DFT results

When tetragonal Ti₂AlCu intermetallic (P4/mmm, #123) is calculated with optB86b-vdW+SOC, the DOS within ~0.2 eV of EF is 1.183 states/eV per atom.